Simulation summary

With r²SCAN, we obtain for Ca2Sn in Pnma a modulus of elasticity in shear of 19 GPa and a Young's modulus of 49 GPa.

Calculations on Cu2HgSnTe4 in Pna21 with r2SCAN+rVV10 yield a modulus of elasticity in shear of 17 GPa and a Young's modulus of 42 GPa.

With r2SCAN+rVV10, we obtain for BiNb$_{2}$S$_{4}$ in Pmc2$_{1}$, orthorhombic a modulus of elasticity in shear of 21 GPa and a Young's modulus of 56 GPa.

With r²SCAN, we obtain for KPt$_{3}$Ga$_{4}$ in P4/mmm, tetragonal a modulus of elasticity in shear of 23 GPa and a Young's modulus of 63 GPa.

Calculations on Sr$_{5}$Ti$_{2}$O$_{9}$ in I4/mmm, tetragonal with r2SCAN+U yield a modulus of elasticity in shear of 80 GPa and a Young's modulus of 200 GPa.

Calculations on Na$_{2}$ZrSn$_{2}$O$_{7}$ in P$\bar{1}$, triclinic with r2SCAN+rVV10 yield a modulus of elasticity in shear of 35 GPa and a Young's modulus of 91 GPa.

Calculations on LaY$_{2}$In$_{3}$O$_{9}$ in P6$_{3}$cm, hexagonal with r²SCAN yield a modulus of elasticity in shear of 60 GPa and a Young's modulus of 159 GPa.

Calculations on Mg$_{26}$SiTe$_{27}$ in R3m, rhombohedral with r²SCAN yield a modulus of elasticity in shear of 13 GPa and a Young's modulus of 35 GPa.

Calculations on MnPt$_{5}$ in Cmmm, orthorhombic with r²SCAN yield a modulus of elasticity in shear of 85 GPa and a Young's modulus of 228 GPa.

Calculations on BaSc$_{2}$IrGe in P4/nmm, tetragonal with r²SCAN yield a modulus of elasticity in shear of 18 GPa and a Young's modulus of 43 GPa.

With PBEsol, we obtain for ordered Ba$_{1.5}$Sr$_{0.5}$Si in P2$_{1}$/m, monoclinic a modulus of elasticity in shear of 15 GPa and a Young's modulus of 38 GPa.

Calculations on Ba$_{3}$Ca$_{3}$IrGa$_{2}$ in P$\bar{6}$2m, hexagonal with r²SCAN yield a modulus of elasticity in shear of 10 GPa and a Young's modulus of 26 GPa.

Calculations on La$_{3}$PaO$_{7}$ in Cmcm, orthorhombic with r2SCAN+rVV10 yield a modulus of elasticity in shear of 64 GPa and a Young's modulus of 167 GPa.

Calculations on RhSeCl in R3m, rhombohedral with r2SCAN+rVV10 yield a modulus of elasticity in shear of 20 GPa and a Young's modulus of 51 GPa.

With r2SCAN+rVV10, we obtain for tetragonal lithium indium oxide a modulus of elasticity in shear of 65 GPa and a Young's modulus of 165 GPa.

Calculations on ordered Hg$_{0.375}$Cd$_{0.125}$Zn$_{0.5}$Se in P$\bar{4}$, tetragonal with r2SCAN+rVV10 yield a modulus of elasticity in shear of 20 GPa and a Young's modulus of 55 GPa.